With r2SCAN+rVV10, we obtain for the barium tin sulfide Ba3Sn2S7 in P21/c, No. 14 (at T = 300 K) an ω at 50% κph accumulation of 23 cm-1 and an ω at 90% κph accumulation of 82 cm-1.

With r2SCAN, we obtain for the zinc manganese chromium sulfide ZnMnCr4S8 in F-43m, No. 216 a formation energy relative to the convex hull of 1 meV atom⁻¹, a cohesive energy Ec of 4.11 eV per atom and a density ρ of 3.83 g/cm3.